DFT results

Q: What does optB88-vdW give for the point defect W$_{Ta}$ (site 2 of 2) in Nb1 Ru6 Ta2 Ti3 (space group P4mm, tetragonal) (substitution level 1/4) (remark: doubtful: it includes the strain energy of another functional's geometry)?
A: The substitution energy E$_{sub}$ is 1.3 eV.

Q: What does r2SCAN give for K1 P1 (100) (space group P2$_1$2$_1$2$_1$, orthorhombic) (film 12.0 angstroms in thickness)?
A: The mean nearest-neighbor separation is 2.707 Å, the z$_{max}$ − z$_{min}$ of the slab's atomic positions is 11.28 Å and the min. internuclear distance is 2.115 Å.

Task: estimate the mTASK result for the point defect Sc$_{Zn}^{0}$ in Ga1 Sc1 Zn2 (space group P4/mmm, tetragonal) (simulation box of 32 atoms).
Answer: density of states N(E) averaged over approximately E$_F$ ± 0.4 eV 0.446 states/eV per atom

Task: estimate the vdW-DF-cx result for the point defect Bi$_{Sb}$ (next to 3 Ca, 1 Hf and 2 Zr) in Ca2 Hf1 Sb4 Zr1 (space group P2/m, monoclinic) (substitution level 1/16) (remark: doubtful: it includes the strain energy of another functional's geometry).
Answer: substitution energy E$_{sub}$ 0.5 eV

Task: estimate the HSE06 result for Mn1 Pt1 Se4 (space group P2/m, monoclinic).
Answer: magnetic moment per atom 0.5 μB/atom

Task: estimate the PBEsol result for In1 Mg3 Pd1 (110) (space group C2/m, monoclinic) (film 8.3 angstroms in thickness).
Answer: work function 3.7 eV

Q: What does WC give for Fe1 Hf2 In1 (110) (space group P4/mmm, tetragonal) (film 4.3 angstroms in thickness)?
A: The work function is 3.8 eV.

Task: estimate the PET-OMat-S (machine-learned potential) result for Hf2TiCu3Ga3 (space group Amm2).
Answer: average volume per atom 16 Å3/atom

Task: estimate the HSE06 result for a sheet of Mo2STe3 (space group C2/m) (3 layers).
Answer: theoretical E$_g$ 1.0 eV

Task: estimate the HSE06+D3 result for Hf1 Pt2 S3 Se3 (space group Cm, monoclinic).
Answer: theoretical minimum direct band gap 1.674 eV

Q: What does PET-OMAD-S (machine-learned potential) give for the point defect In$_{Si}$ (site 3 of 3) in Si4 Ta3 Ti3 (space group C2, monoclinic) (substitution level 1/12)?
A: The substitution energy E$_{sub}$ is 2.7 eV.

Q: What does HSE06 give for Al6 Ca1 Pt2 Sr1 (space group Amm2, orthorhombic)?
A: The density of states N(E) averaged over approximately E$_F$ ± 0.4 eV is 0.372 states/eV per atom, the Voigt–Reuss–Hill shear modulus is 36.67 GPa, the polycrystalline Young's modulus (Hill) is 95.64 GPa, the highest phonon frequency at q = 0 for the cell used in the calculation is 336.4 cm-1, the mixing energy relative to SrPtAl$_3$ and CaPtAl$_3$ in the I4mm structure is 1.998 meV atom⁻¹ and the VRH Poisson's ratio is 0.304.